With DFT (PBE), we obtain for the (100) surface of TaW2 (space group Fmmm) (6.4 Å film) (remark: doubtful: the cell's symmetry or starting geometry may have kept it from a lower structure) a density of electronic states g(E) within roughly 0.2 eV on either side of the Fermi level of 1.249 states/eV per atom.

With DFT (PBEsol), we obtain for a (10-10)-oriented CuTa surface (space group R-3m) (6.4 Å thick film) a density of electronic states g(E) within roughly 0.2 eV on either side of the Fermi level of 0.950 states/eV per atom.

Calculations on a thin film exposing the (10-10) face of CuAuSb2 (~11 Å thick, outermost Sb replaced by Pb) with DFT-LDA yield a density of electronic states g(E) within roughly 0.2 eV on either side of the Fermi level of 0.348 states/eV per atom.

With AM05, we obtain for ScMg2 (space group P6_3/mmc) a density of electronic states g(E) within roughly 0.2 eV on either side of the Fermi level of 1.105 states/eV per atom.

With DFT-LDA, we obtain for a sheet of YCl (space group R-3m) (3 layers) a density of electronic states g(E) within roughly 0.2 eV on either side of the Fermi level of 1.502 states/eV per atom.

Calculations on the (010) surface of MoSi2C3 (space group Imm2) (14.5 Å film) with DFT (PBE) yield a density of electronic states g(E) within roughly 0.2 eV on either side of the Fermi level of 0.376 states/eV per atom.

With DFT (PBEsol), we obtain for SnSiGe2 (space group P3m1) a density of electronic states g(E) within roughly 0.2 eV on either side of the Fermi level of 0.061 states/eV per atom.

With DFT (PBE), we obtain for a (110)-oriented B2 CoSi surface (5.8 Å thick film) a density of electronic states g(E) within roughly 0.2 eV on either side of the Fermi level of 0.602 states/eV per atom, a spin polarization near EF of 3.81 % and a largest on-site spin moment of 0.243 μ_B.

With RPBE, we obtain for a thin film exposing the (010) face of MnNb (parent-cubic {110} orientation, with a thickness of about 11 Å) (remark: doubtful) a density of electronic states g(E) within roughly 0.2 eV on either side of the Fermi level of 0.953 states/eV per atom, a spin polarization near EF of 12.54 % and a largest on-site spin moment of 2.305 μ_B.

With DFT (PBE), we obtain for CdAg2Li (space group Fm-3m) a density of electronic states g(E) within roughly 0.2 eV on either side of the Fermi level of 0.300 states/eV per atom and a Fermi velocity averaged over the Fermi surface of 11.87 10⁵ m/s.

Calculations on the (100) surface of TiSi (space group Cmmm) (5.4 Å film) with DFT (PBEsol) (remark: doubtful) yield a density of electronic states g(E) within roughly 0.2 eV on either side of the Fermi level of 0.874 states/eV per atom.

Calculations on Cr2AsSb (space group P-6m2) with BLYP yield a density of electronic states g(E) within roughly 0.2 eV on either side of the Fermi level of 0.619 states/eV per atom, a Fermi velocity averaged over the Fermi surface of 4.092 10⁵ m/s, a spin polarization near EF of 35.98 % and a largest on-site spin moment of 2.779 μ_B.

With DFT-LDA, we obtain for CuSnO2 (space group P4mm) a density of electronic states g(E) within roughly 0.2 eV on either side of the Fermi level of 0.450 states/eV per atom and a Fermi velocity averaged over the Fermi surface of 3.414 10⁵ m/s.

With DFT-LDA, we obtain for a (11-20)-oriented AlAg surface (space group P-6m2) (5.9 Å thick film) (remark: doubtful) a density of electronic states g(E) within roughly 0.2 eV on either side of the Fermi level of 0.309 states/eV per atom.

With DFT (PBEsol), we obtain for the (10-10) surface of Ti3Nb3Bi2 (space group R32) (10.8 Å film) a density of electronic states g(E) within roughly 0.2 eV on either side of the Fermi level of 1.010 states/eV per atom.

With r2SCAN meta-GGA, we obtain for a thin film exposing the (010) face of CoFe2 (~8 Å thick ({110} of the parent cubic lattice), outermost Fe replaced by Mn) a density of electronic states g(E) within roughly 0.2 eV on either side of the Fermi level of 0.712 states/eV per atom, a spin polarization near EF of -55.74 % and a largest on-site spin moment of 3.490 μ_B.

Calculations on a sheet of VAsBr (space group P3m1) (1 layer) with LDA (VWN) yield a density of electronic states g(E) within roughly 0.2 eV on either side of the Fermi level of 1.088 states/eV per atom, a spin polarization near EF of 56.96 % and a largest on-site spin moment of 0.701 μ_B.

With PW91, we obtain for a (311)-oriented body-centered cubic Nb surface (5.0 Å thick film) a density of electronic states g(E) within roughly 0.2 eV on either side of the Fermi level of 1.306 states/eV per atom.

Calculations on a (010)-oriented MoP2 surface (space group Cmc2_1) (11.2 Å thick film) with WC yield a density of electronic states g(E) within roughly 0.2 eV on either side of the Fermi level of 0.256 states/eV per atom.

With DFT (PBE), we obtain for CoB (space group Pnma) (remark: doubtful) a density of electronic states g(E) within roughly 0.2 eV on either side of the Fermi level of 0.216 states/eV per atom.

Calculations on the (10-10) surface of Zr2CN (space group R-3m) (3.8 Å film) with r2SCAN meta-GGA yield a density of electronic states g(E) within roughly 0.2 eV on either side of the Fermi level of 0.360 states/eV per atom.

Calculations on a (111)-oriented bcc Mo surface (8.1 Å thick film) with r2SCAN meta-GGA yield a density of electronic states g(E) within roughly 0.2 eV on either side of the Fermi level of 0.682 states/eV per atom.

Calculations on a (11-20)-oriented NbHfN2 surface (space group P-6m2) (4.6 Å thick film) with DFT (PBE) yield a density of electronic states g(E) within roughly 0.2 eV on either side of the Fermi level of 0.726 states/eV per atom.

Calculations on a (001)-oriented rock-salt HfN surface (13.6 Å thick film) with DFT (PBEsol) yield a density of electronic states g(E) within roughly 0.2 eV on either side of the Fermi level of 0.269 states/eV per atom.